Task: estimate the MACE-MPA-0 (machine-learned potential) result for Ta₂IrGe₂ in P4/mbm.
Answer: lowest optical phonon at the zone centre (negative if imaginary) 31.09 cm⁻¹

Task: estimate the HSE06 hybrid DFT result for Ag₂UF₆ in P6̄2m.
Answer: formation energy -2.8 eV per atom

Task: estimate the r2SCAN meta-GGA result for Nb8Tl in I4/mmm.
Answer: volume 19 Å³ per atom

Q: What does r2SCAN+rVV10 give for MgV₅O₁₂ in C2 (+2% strain along [100], no Poisson relaxation)?
A: The magnetic moment is 0.2 μB per atom.

Q: What does DFT (PBEsol) give for La₂Co₃Ga in R3̄m?
A: The density of states within about 0.2 eV of the Fermi level is 0.666 states/eV per atom.

Task: estimate the HSE06 hybrid DFT result for Ag₄In₃Sb in Cmmm (remark: doubtful).
Answer: density of states within about 0.2 eV of the Fermi level 0.359 states/eV per atom

Task: estimate the DFT (PBEsol) result for Mn2NiPdAl4 in Pmmm (+4.5% biaxial strain in the (001) plane).
Answer: magnetic moment 0.6 μB per atom

Q: What does PET-OMAD-S (machine-learned potential) give for HfZr₂Pt₄Bi₄ in I4̄2m (remark: without LO-TO splitting)?
A: The highest zone-center phonon is 191 cm⁻¹.

Q: What does HISS give for Tl₂PuCl₆ in P3̄m1?
A: The magnetic moment is 0.4 μB per atom.

Q: What does mBEEF give for Ba2MgHgAs4 in I-4m2?
A: The volume is 27 Å³ per atom.

Q: What does DFT (PBEsol) give for PbSiCSn in Pmm2?
A: The volume is 21 Å³ per atom.

Q: What does AM05 give for Ba₄Mg₃Cd in P4/mmm?
A: The formation energy is -0.1 eV per atom.

Task: estimate the r2SCAN meta-GGA result for BaCr₂O₅ in Pmmn (uniaxial strain ∥ [001]: +4.5%).
Answer: magnetic moment 0.0 μB per atom

Q: What does MACE-MPA-0 (machine-learned potential) give for Ga₄Al₂AsSb₅ in C2 (+1% biaxial strain in (001), no Poisson relaxation)?
A: The energy relative to the unstrained cell is 2.090 meV/atom and the mean in-plane stress, positive in tension is 1.140 GPa.

Q: What does GFN1-xTB (tight binding) give for RuCoNi2Si8 in R-3m?
A: The volume is 15 Å³ per atom.

Q: What does DFT (PBEsol) give for Fe₂BC in P6̄m2?
A: The magnetic moment is 0.1 μB per atom.